Calculated properties

Q: What does PET-MAD-S 1.6 (machine-learned potential) give for rhombohedral magnesium zinc selenide Mg3Zn4Se7 (space group R3m, #160)?
A: The average volume per atom is 24.2 Å3/atom.